When NiH (Fm-3m) (r2SCAN structure) is calculated with PBEsol + Boltzmann transport with a constant mean free path (remark: the same calculation in r2SCAN missed its lab check), the 295 K Hall concentration (unsigned, from the mean Hall coefficient) is 25.3 ×10²² cm⁻³ and the Hall mobility μ_H at 295 K per nanometer of mean free path is 0.356 cm²/Vs.
We ran r²SCAN + Boltzmann transport with a constant mean free path on Lu6Ni2Ga (Immm, orthorhombic) (r2SCAN-optimized geometry with lattice parameters a < b < c) (remark: this method missed its lab check; the bands' parts of the mean Hall coefficient nearly cancel, so unequal scattering could change even its sign) and found that its 295 K Hall concentration (unsigned, from the mean Hall coefficient) is 1.91 ×10²² cm⁻³ and its Hall mobility μ_H at 295 K per nanometer of mean free path is 0.996 cm²/Vs.
When Zr3Cu4Si4 (Immm) (r2SCAN structure, axes a < b < c) is calculated with PBEsol + Boltzmann transport with a constant mean free path (remark: the same calculation in r2SCAN missed its lab check), the 295 K Hall concentration (unsigned, from the mean Hall coefficient) is 2.34 ×10²² cm⁻³ and the Hall mobility μ_H at 295 K per nanometer of mean free path is 1.47 cm²/Vs.
When LaMgRh (Pnma, orthorhombic) (structure optimized with r2SCAN, axes chosen so that c > a > b) is calculated with r²SCAN + SOC + Boltzmann transport with a constant mean free path (remark: the same calculation in r2SCAN missed its lab check; so anisotropic that a polycrystal's value can lie far from the mean), the 295 K Hall concentration (unsigned, from the mean Hall coefficient) is 1.84 ×10²² cm⁻³ and the Hall mobility μ_H at 295 K per nanometer of mean free path is 1.20 cm²/Vs.
When rock-salt ScS (Fm-3m) (r2SCAN structure) is calculated with r²SCAN + Boltzmann transport with a constant mean free path (remark: this method missed its lab check), the 295 K Hall concentration (unsigned, from the mean Hall coefficient) is 3.55 ×10²² cm⁻³ and the Hall mobility μ_H at 295 K per nanometer of mean free path is 2.04 cm²/Vs.
We ran r²SCAN + Boltzmann transport with a constant mean free path on LaPd2As2 (I4/mmm, tetragonal) (r2SCAN-relaxed structure) (remark: this method missed its lab check) and found that its 295 K Hall concentration (unsigned, from the mean Hall coefficient) is 1.82 ×10²² cm⁻³ and its Hall mobility μ_H at 295 K per nanometer of mean free path is 1.81 cm²/Vs.
When Pt5ZnAs (P4/mmm, tetragonal) (r2SCAN-relaxed structure) is calculated with PBEsol + Boltzmann transport with a constant mean free path (remark: the same calculation in r2SCAN missed its lab check), the 295 K Hall concentration (unsigned, from the mean Hall coefficient) is 1.25 ×10²² cm⁻³ and the Hall mobility μ_H at 295 K per nanometer of mean free path is 3.42 cm²/Vs.
When rock-salt YSe (Fm-3m, cubic) (r2SCAN-relaxed structure) is calculated with r²SCAN + SOC + Boltzmann transport with a constant mean free path (remark: the same calculation in r2SCAN missed its lab check; the lattice has imaginary phonons at 295 K in one or more functionals), the 295 K Hall concentration (unsigned, from the mean Hall coefficient) is 2.67 ×10²² cm⁻³ and the Hall mobility μ_H at 295 K per nanometer of mean free path is 2.18 cm²/Vs.